Computed values

r2SCAN-D4//rev-vdW-DF2 gives gaseous Al2Br6 in the saturated vapor over solid Al2Br6 (molecular solid crystallizing in P21/c, primitive cell containing 2 formula units) (remark: the same calculation in rev-vdW-DF2 missed its lab check on differences between like compounds; melting and decomposition are ignored; a very soft mode may overstate the entropy and pressure) an amount fraction at the temperature at which the equilibrium vapour pressure is 1 Torr of 1.

r²SCAN predicts that V$_{\mathrm{O}}$–V$_{\mathrm{O}}$ in monoclinic InGaZnO$_4$ (indium gallium zinc oxide) (space group P2/m) (Ga/Zn row ordering, q = +2, O site with bond lengths Zn–O 1.98 Å (×1) and In–O 2.15–2.17 Å (×3)) (remark: such values missed their lab check, which had only other elements) has an In 3d core-electron binding energy shift ΔCEBE referenced to defect-free bulk (initial-state model, mean of 2 atoms at a distance of 1.6 Å from the defect centre) of 1.16 eV, an In 3d core-electron binding energy shift ΔCEBE referenced to defect-free bulk (initial-state model, mean of 2 atoms at a distance of 3.1 Å from the defect centre) of 0.90 eV and a Zn 2p core-electron binding energy shift ΔCEBE referenced to defect-free bulk (initial-state model, mean of 2 atoms at a distance of 3.4 Å from the defect centre) of 1.12 eV.

optB88-vdW//rev-vdW-DF2 predicts that the reaction cyclo[C(CHC)CHCHCHCH]* → cyclo[C(CC)CHCHCHCH]* + H* on Mo(110) (remark: the same calculation in rev-vdW-DF2 missed its lab check) has an E$_a$ from the adsorbed reactant of 0.85 eV.

r²SCAN predicts that cubic Fe (elemental iron) (space group Im$\bar{3}$m) (sheared along [100] on (001), cell otherwise free to relax) (remark: not checked against measurements; functionals differ widely for this metal) has an engineering shear strain γ at the ideal shear strength of 14 %.

HSE06 predicts that a near-interface Si dangling bond with two O and one Si back-bonds at SiO$_2$ on Si(111) (1.4 Å from interface 1 on the amorphous SiO$_2$ side) (remark: one site in one model) has a net spin moment of the cell at charge +1 of 0.00 μ_B, a length of the shortest bond formed by the Si atom, with O, charge state +1 of 1.587 angstrom and an IAO charge of the Si atom, charge state +1 of 1.38 e.

r2SCAN-D4//ωB97X-D3(BJ) gives the CH$_3$CCl$_2$ + Cl⁺ + 2e⁻ channel in the electron ionization of gas-phase CH$_3$CCl$_3$ (parent molecule: 1,1,1-trichloroethane) a thermodynamic threshold energy at 0 K of 15.96 eV.

B2GP-PLYP-D3(BJ)//ωB97X-D3(BJ) predicts that gaseous Mo(O)HCl (name: chlorohydridooxomolybdenum) (remark: the singlet is spin-contaminated, so the true gap is probably about twice this) has a S–T gap E$_{singlet}$ − E$_{triplet}$ (without ZPVE) of 0.31 eV.

HSE06//r2SCAN+rVV10 predicts that the reaction O(surface) + H2S(g) → S(surface) + H2O(g) on clean amorphous HfO$_2$ surface after O-to-S exchange at 2.5 sites per nm² (1.20 nm^2 surface supercell) (remark: not checked against measurements; a rebuilt layer, which a real surface needn't reach; one patch of a glass that a learned potential made) has a mean reaction energy between zero coverage and this coverage of -0.23 eV and an average ΔE of reaction over the coverage range from 0.8 per nm² to the present coverage of -0.11 eV.

ωB97M-V//r2SCAN+rVV10 with a CCSD(T) cluster correction gives the reaction CH3* + H* → CH2* + H2(g) (elimination from an adsorbed fragment; the group's H leaves with the other site's H, and its C atom bonds to that site) at an atom of a step's edge and a top atom bonded to it (C-CH3 and Si-H) on stepped (0001) surface of 4H-SiC (bilayer step height), all other surface sites capped by H (periodic surface cell, 2.62 nm²) (remark: not checked against measurements) a reaction energy with products at infinite separation of 2.47 eV, a ΔE$_r$ to the adsorbed product state, prior to desorption of 2.42 eV and a desorption energy of the gas-phase product of 0.05 eV.

RPBE on r2SCAN geometries gives Cu$_{\mathrm{i}}$ migration in orthorhombic NiSi (nickel monosilicide) (space group Pnma) (cell setting with b < a < c) (remark: not checked against measurements) an E$_m$ along [010] of 1.39 eV, a migration barrier within the (100) plane of 1.48 eV, a migration energy for three-dimensional diffusion of 1.58 eV, a solution energy at the highest saddle point, relative to bulk Cu of 3.04 eV, an energy of the true interstitial relative to the lowest-energy configuration, in which it occupies a host site of 0.28 eV and a direct interstitial hopping barrier (no intermediate substitutional configuration) of 1.20 eV.

LAK on r2SCAN geometries predicts that an O atom (neighbours Ga at 1.89 Å (which has 3 O), Ga at 1.91 Å (5 O), In at 2.04 Å (6 O); 3.63 Å from the defect) at an O vacancy holding one H (charge 0; as H on metal; the missing O was bonded to 3 Ga; nearest metals Ga at 1.9 Å, Ga at 1.9 Å, Ga at 2.0 Å, Ga at 3.1 Å and Ga at 3.6 Å) in In-Ga-O in the amorphous phase (In:Ga at. ratio 1:5) (remark: a learned potential made the glass; this form is never the stable one in HSE06) has a s-orbital spin population in the atom's PAW sphere of 0.007 electrons and a p-orbital spin population in the atom's PAW sphere of 0.055 electrons.

r2SCAN+rVV10 predicts that (Li, Sc)-codoped w-ZnO with Li on 8.33% and Sc on 8.33% of cation sites (cell and ions relaxed to zero stress, single Zn$_{40}$Li$_4$Sc$_4$O$_{48}$ SQS cell) has a mean basal-plane Born effective charge of Zn (⊥ c) of 2.06 e, a mean Z*$_∥$(Zn), parallel to c of 2.09 e, a mean basal-plane Born effective charge of Li (⊥ c) of 1.04 e, a mean Z*$_∥$(Li), parallel to c of 1.08 e, a mean basal-plane Born effective charge of Sc (⊥ c) of 3.24 e and a mean Z*$_∥$(Sc), parallel to c of 3.47 e.

GGA-PBEsol gives H at the Σ11 (113)[1-10] symmetric tilt grain boundary in fcc Cu (one solute atom per 0.85 nm²) (remark: only its sign in r2SCAN was checked against measurements) a solute-induced change in the work of separation per solute atom in the Rice-Wang model, lowest-energy site on either fracture surface (negative = embrittling) of -0.58 eV.

rev-vdW-DF2//r2SCAN+rVV10 predicts that the etch step (*Si)SiCl3 → *SiCl + SiCl2(g) (SiCl2 leaving; once the site has reacted with 2 HCl) on Si(111) with one H bonded to every outermost Si atom (1.15 nm^2 surface supercell) (remark: r2SCAN+rVV10 missed its lab check on barriers) has an overall barrier height with desorption, max(E$_j$ − E$_i$) for state j after state i of 1.59 eV.

B2GP-PLYP-D3(BJ)//ωB97X-D3(BJ) predicts that the gas-phase electron-impact dissociative ionization e + SnCl$_2$I → SnCl$_2$⁺ + I + 2e (remark: not checked against measurements) has a thermodynamic threshold energy at 0 K of 10.74 eV.

PBE0-D3(BJ)//ωB97X-D3(BJ) predicts that the gas-phase dissociative ionization e⁻ + HfH(vinyl)3 → Hf(vinyl)3 + H⁺ + 2 e⁻ (remark: not checked against measurements) has a thermodynamic threshold energy at 0 K of 16.86 eV.